First-principles data

[rev-vdW-DF2//r2SCAN+rVV10] bare Cu(111) surface, reaction HfCp(NMe2)3 → C11H22HfN3* + H* (by C-H scission; HfCp(NMe2)3 = (cyclopentadienyl)tris(dimethylamido)hafnium) at a full inhibitor layer of benzenethiol (bound by PhSH → C6H5S* + ½ H2; 5.4 per nm²), surface cell area 1.48 nm² (remark: not checked against measurements; a surface atom is drawn up, over an unknown barrier; from a constrained structure, not a true saddle; its electronic state is in doubt): transition-state energy (relative to the separated reactants) = 2.97 eV, activation barrier (from the adsorbed state) = 3.58 eV, shift of the transition-state energy by the inhibitor (inhibited less uninhibited surface, each at its best site) = 3.31 eV
[HSE06-D3(BJ)//r2SCAN+rVV10] amorphous Si₃N₄ surface with 4.3 NH₂ nm⁻² and 4.3 NH nm⁻², reaction N-H* + MoCl5 → N-MoCl4* + HCl at a full inhibitor layer of 1,2,4-triazole (bound by triazole + NH2* → C2H2N3* + NH3; 3.4 per nm²), less one molecule per cell,, surface cell area 1.16 nm² (remark: not checked against measurements; an unconfirmed saddle; its edge-sharing tetrahedra may be unusually reactive; one patch of a glass that a learned potential made; the slab has a lower form): transition-state energy (relative to the separated reactants) = -0.25 eV, activation barrier (from the adsorbed state) = 1.44 eV, shift of the transition-state energy by the inhibitor (inhibited less uninhibited surface, each at its best site) = 1.02 eV
[optB88-vdW//r2SCAN+rVV10] bare Ru(0001) surface, reaction MoCl5 → MoCl4* + Cl* at a full inhibitor layer of butylphosphonic acid (bound by BuPO3H2 → PC4H10O3* + ½ H2; 5.7 per nm²), less one molecule per cell,, surface cell area 1.57 nm² (remark: not checked against measurements; from a constrained structure, not a true saddle; includes a rearrangement of the surface; other bonds change too; the inhibitors move aside, over an unknown barrier; the reference layer relaxed to a lower form; the top may be a constrained point on the way into the layer): transition-state energy (relative to the separated reactants) = 0.48 eV, shift of the transition-state energy by the inhibitor (inhibited less uninhibited surface, each at its best site) = 5.44 eV
[rev-vdW-DF2//r2SCAN+rVV10] bare Mo(110) surface, reaction MoCl5 → MoCl5* (between the inhibitors) at a full inhibitor layer of butanethiol (bound by BuSH → C4H9S* + ½ H2; 5.9 per nm²), surface cell area 1.54 nm² (remark: not checked against measurements; the inhibitors move aside, over an unknown barrier; the top may be a constrained point on the way into the layer): transition-state energy (relative to the separated reactants) = 1.67 eV
[optB88-vdW//r2SCAN+rVV10] bare W(110) surface, reaction Mo(cht)(CO)3 → Mo(cht)(CO)3* (between the inhibitors; Mo(cht)(CO)3 = tricarbonyl(cycloheptatriene)molybdenum) at a full inhibitor layer of 3-hexyne (bound by hexyne → C6H9* + ½ H2; 3.4 per nm²), less one molecule per cell,, surface cell area 1.48 nm² (remark: not checked against measurements; the top may be a constrained point on the way into the layer): transition-state energy (relative to the separated reactants) = -0.20 eV, activation barrier (from the adsorbed state) = 0.66 eV
[r2SCAN+rVV10] amorphous SiO2 with 4.1 OH per nm², reaction [CH3O3S]* + MoO2Cl2 → Cl* + [CH3O3S]MoO2Cl at a full inhibitor layer of methanesulfonic acid (bound by MeSO3H + OH* → CH3SO3* + H2O; 3.4 per nm²), 1.45 nm² cell (remark: not checked against measurements; an unconfirmed saddle; one patch of a glass that a learned potential made; the slab has a lower form): transition-state energy (relative to the separated reactants) = 0.89 eV, activation barrier (from the adsorbed state) = 1.52 eV
[r2SCAN+rVV10] amorphous HfO2 with 6.7 OH per nm², reaction O-H* + HfCl4 → O-HfCl3* + HCl at a full inhibitor layer of iodoethane (bound by EtI → C2H5* + I*; 1.7 per nm²), less one molecule per cell,, 1.19 nm² cell (remark: not checked against measurements; one patch of a glass that a learned potential made): transition-state energy (relative to the separated reactants) = -0.97 eV, activation barrier (from the adsorbed state) = 1.53 eV, shift of the transition-state energy by the inhibitor (inhibited less uninhibited surface, each at its best site) = 0.68 eV, reaction energy (from the separated reactants to the adsorbed products) = -1.62 eV, reaction energy (from the separated reactants to the separated products) = -1.01 eV
[rev-vdW-DF2//r2SCAN+rVV10] bare TiN(100) surface, reaction Mo(NtBu)2(NMe2)2 → Mo(NtBu)2(NMe2)* + NMe2* (Mo(NtBu)2(NMe2)2 = bis(tert-butylimido)bis(dimethylamido)molybdenum) at a full inhibitor layer of acetylacetone (enol) (bound by Hacac → C5H7O2* + ½ H2; 3.4 per nm²), surface cell area 1.78 nm² (remark: not checked against measurements; from a constrained structure, not a true saddle): transition-state energy (relative to the separated reactants) = 3.70 eV, shift of the transition-state energy by the inhibitor (inhibited less uninhibited surface, each at its best site) = 5.88 eV
[rev-vdW-DF2//r2SCAN+rVV10] amorphous TiO₂ film surface with an areal OH density of 4.1/nm², reaction [C4H11O3P]* + Ru(tmm)(CO)3 → [C4H11O3P]Ru(tmm)(CO)2* + CO (Ru(tmm)(CO)3 = tricarbonyl(trimethylenemethane)ruthenium) at a full inhibitor layer of butylphosphonic acid (bound by BuPO3H2 + OH* → PC4H10O3* + H2O; 3.4 per nm²), surface cell area 1.46 nm² (remark: not checked against measurements; an unconfirmed saddle; one patch of a glass that a learned potential made): transition-state energy (relative to the separated reactants) = 1.10 eV, activation barrier (from the adsorbed state) = 1.75 eV
[rev-vdW-DF2//r2SCAN+rVV10] amorphous Al2O3 with 7.2 OH per nm², reaction O-H* + MoOCl4 → O-MoOCl3* + HCl at a full inhibitor layer of butylphosphonic acid (bound by BuPO3H2 + OH* → PC4H10O3* + H2O; 5.4 per nm²), less one molecule per cell,, 1.11 nm² cell (remark: not checked against measurements; from a constrained structure, not a true saddle; one patch of a glass that a learned potential made; the reference layer relaxed to a lower form; the slab has a lower form; the true top may be higher): transition-state energy (relative to the separated reactants) = 1.18 eV, activation barrier (from the adsorbed state) = 2.00 eV, shift of the transition-state energy by the inhibitor (inhibited less uninhibited surface, each at its best site) = 2.17 eV
[rev-vdW-DF2//r2SCAN+rVV10] amorphous Ta₂O₅ film surface with an areal OH density of 4.7/nm², reaction MoOF4 → MoOF3* + F*, surface cell area 1.27 nm² (remark: r2SCAN+rVV10 missed its lab check on barriers; one patch of a glass that a learned potential made; the slab has a lower form): transition-state energy (relative to the separated reactants) = -0.90 eV